HgZn2Te3 [Imm2] by optB88-vdW (remark: doubtful: the gap is so narrow that the bands may be inverted) => hole eff. mass (directional harmonic avg.) 0.057 m_e
MgCd2ZnTe4 [I-4] by r²SCAN => hole eff. mass (directional harmonic avg.) 0.280 m_e
MgSbS2I [C2/m] by AK13 => hole eff. mass (directional harmonic avg.) 0.992 m_e
AgIn4AlSe8 [P-42m] by optB88-vdW (remark: doubtful: the gap is so narrow that the bands may be inverted) => hole eff. mass (directional harmonic avg.) 1.006 m_e
Zn3CdC4N8 [R-3m] by PBEsol => hole eff. mass (directional harmonic avg.) 0.734 m_e, VRH shear modulus G 30.71 GPa, modulus of elasticity (Hill average) 84.60 GPa, c11 146.2 GPa, c12 67.56 GPa, c13 84.06 GPa
Rb2ZrCl2I4 [C2/m] by r2SCAN+D3(BJ)-ATM+SOC (remark: doubtful) => hole eff. mass (directional harmonic avg.) 1.647 m_e
Cs3OI [Pm-3m] by WC => hole eff. mass (directional harmonic avg.) 0.915 m_e
InAl3S4 [P6_3mc] by TASK => hole eff. mass (directional harmonic avg.) 0.852 m_e